{"formula": "beta-BaZn2As2", "sg": "I4/mmm", "xc": "PET-MAD-S 1.6 (machine-learned potential)", "ΔHf [eV per atom]": -0.83}
{"formula": "BAs", "sg": "P63/mmc", "case": "sheet, 2 layers", "xc": "r²SCAN", "EA [eV]": 4.73}
{"formula": "ordered Sn0.25Si0.75O2", "sg": "C2/m", "case": "indium substitutional on silicon (In_Si) (site 1 of 2), site fraction 1/9", "xc": "PBE", "a [Å]": 8.930, "length of lattice vector b [Å]": 5.873, "unit cell dimension c [Å]": 4.431, "mean dopant–neighbour distance over the 6 closest atoms [Å]": 2.115, "change in average atomic volume [%]": 6.547}
{"formula": "ordered AlSb0.75P0.25", "sg": "P-43m", "case": "neutral interstitial antimony (Sb_i), simulation box of 32 atoms", "xc": "HSEsol", "largest local spin magnetic moment μ_spin [μB]": 0.118}
{"formula": "fluorite-type PtSn2", "xc": "PBE", "theoretical band gap [eV]": 0.00}
{"formula": "CaNiPI", "sg": "R3m", "case": "sheet, 2L", "xc": "LDA", "mean density of states in a window of roughly ±0.2 eV centred on EF [states/eV per atom]": 0.826, "largest local spin magnetic moment μ_spin [μB]": 0.000}
{"formula": "SrHfC3N6", "sg": "R3", "case": "calcium substitutional on strontium (Ca_Sr), site fraction 1/4", "xc": "PBEsol", "energy of substitution [eV]": 0.10}
{"formula": "ringwoodite (Mg2SiO4)", "xc": "PBEsol", "theoretical band gap [eV]": 4.93, "measured": "Mg2SiO4 (forsterite, Pnma): band gap = 8.4 eV (single crystal)"}
{"formula": "Zr2Ir", "sg": "I4/mcm", "case": "(101) surface, 10.6 Å film", "xc": "PBEsol", "mean density of states in a window of roughly ±0.2 eV centred on EF [states/eV per atom]": 1.151}
{"formula": "Sc2GaAl3N6 (100) surface", "sg": "C2/m", "case": "film thickness 9.1 Å", "xc": "PBE", "valence band maximum below the vacuum level [eV]": 3.86}
{"formula": "SnSiO4", "sg": "Pc", "case": "(010) surface, 16.0 Å film", "xc": "PBEsol", "EA [eV]": 5.61}
{"formula": "Ta2Se", "sg": "P4/nmm", "case": "titanium substitutional on tantalum (Ti_Ta) (8-fold site), site fraction 1/16", "xc": "MACE-MPA-0 (machine-learned potential)", "remark": "doubtful: it includes the strain energy of another functional's geometry", "energy of substitution [eV]": -0.95}
{"formula": "ordered Si0.5Ge0.2Sn0.3", "sg": "R3m", "xc": "GFN1-xTB (tight binding)", "C44 [GPa]": 23.18, "Poisson's ratio (Voigt–Reuss–Hill average)": 0.326, "empirically estimated Vickers hardness [GPa]": 4.010}
{"formula": "FeGeSi", "sg": "Ima2", "xc": "PBEsol", "mean density of states in a window of roughly ±0.2 eV centred on EF [states/eV per atom]": 0.469, "spin polarization near the Fermi level [%]": -29.56, "largest local spin magnetic moment μ_spin [μB]": 1.054}
{"formula": "NbW2SiGe5 (010) surface", "sg": "Cm", "case": "film thickness 7.0 Å", "xc": "PBE", "mean density of states in a window of roughly ±0.2 eV centred on EF [states/eV per atom]": 0.722}
{"formula": "Ge3Si3N8", "sg": "R3", "case": "Bi substituting for Si, 1 in 6", "xc": "PBE", "remark": "doubtful: it includes the strain energy of another functional's geometry", "energy of substitution [eV]": 5.58}
{"formula": "high-temperature clinoenstatite (MgSiO3)", "sg": "C2/c", "case": "N substituting for O (3-fold site), 8.33% N", "xc": "PBEsol", "a [Å]": 10.16, "length of lattice vector b [Å]": 8.808, "unit cell dimension c [Å]": 5.313, "mean separation between the doped site and its nearest neighbour (NN) [Å]": 1.689, "change in average atomic volume [%]": 1.358}
{"formula": "Ga2B2N2SbAs", "sg": "Pm", "xc": "r²SCAN", "volumetric mass density [g/cm^3]": 5.828, "mean nearest-neighbour distance [Å]": 1.824, "a [Å]": 5.591, "length of lattice vector b [Å]": 3.383, "unit cell dimension c [Å]": 5.810, "β (conventional cell) [degrees]": 90.62}
{"formula": "L12 Zr3Al (111) surface", "case": "film thickness 7.6 Å", "xc": "WC", "mean density of states in a window of roughly ±0.2 eV centred on EF [states/eV per atom]": 1.796}
{"formula": "monoclinic HfO2", "xc": "HSE06@PBE", "theoretical max. energy gap near EF [eV]": 5.815, "theoretical HOMO-LUMO energy gap ΔEHL [eV]": 5.815, "measured": "band gap = 5.7 eV (monoclinic)"}
{"formula": "Ca2PdCd", "case": "(010) film, about 8 Å thick (on the ordered crystal's own axes), with Ba for the outermost Ca", "xc": "PBE", "mean nearest-neighbour distance [Å]": 2.899, "distance between the outermost atomic planes [Å]": 7.434, "minimum distance d_min from a substitution site to any atom in the rest of the slab [Å]": 2.964}
{"formula": "PtPdSi2 (010) surface", "sg": "Pmc21", "case": "film thickness 18.2 Å", "xc": "PBEsol", "E_vac − EF [eV]": 4.69}
{"formula": "HfWN2", "sg": "P-6m2", "xc": "PBE", "a [Å]": 2.947, "unit cell dimension c [Å]": 5.901, "volumetric mass density [g/cm^3]": 14.61, "mean nearest-neighbour distance [Å]": 2.211, "minimum nearest-neighbour distance [Å]": 2.167}
{"formula": "Ga3Al2P4As", "sg": "R3m", "xc": "PBE", "bulk modulus K [GPa]": 76}
{"formula": "ZnSeO4 (001) surface", "sg": "P2/c", "case": "film thickness 9.6 Å", "xc": "WC", "remark": "doubtful: the cells may differ in a second way, such as a distortion that only some of them made, so their differences needn't come from the stated change", "valence band maximum below the vacuum level [eV]": 8.22}
{"formula": "ordered Hf0.25Zr0.75", "sg": "P-6m2", "case": "neutral hafnium vacancy defect (v_Hf), in the zirconium-rich limit, using a cell of 36 atoms", "xc": "LAK", "remark": "doubtful: it includes the strain energy of another functional's geometry", "defect formation enthalpy ΔHf [eV]": 2.54}
{"formula": "L21 Co2MnSi", "case": "indium substitutional on silicon (In_Si), site fraction 1/8", "xc": "r²SCAN", "remark": "doubtful: the average over energy may be far from the value at the Fermi level itself, and can even change the other way", "spin polarization near the Fermi level [%]": 81.45}
{"formula": "face-centered tetragonal In (001) surface", "case": "film thickness 9.1 Å", "xc": "PBE", "mean nearest-neighbour distance [Å]": 3.365, "geometric slab thickness excluding atomic radii [Å]": 6.985, "minimum nearest-neighbour distance [Å]": 3.365}
{"formula": "Tl2AlInSe4", "sg": "I-42m", "case": "(100) surface, 8.0 Å film", "xc": "r²SCAN", "EA [eV]": 4.77}
{"formula": "LaY3O6 (010) surface", "sg": "Cm", "case": "film thickness 3.7 Å", "xc": "PBE", "remark": "doubtful: it includes the strain energy of another functional's geometry", "specific surface energy [J/m^2]": 1.02}
{"formula": "NbW3 (010) surface", "sg": "Cmmm", "case": "film thickness 4.5 Å", "xc": "PBE", "E_vac − EF [eV]": 4.70}
{"formula": "ZrSnS4", "case": "(110) film, t_film ≈ 8 Å, surface ∥ parent {100}_cubic, outermost S → Se", "xc": "PBEsol", "theoretical Eg^dir [eV]": 0.732}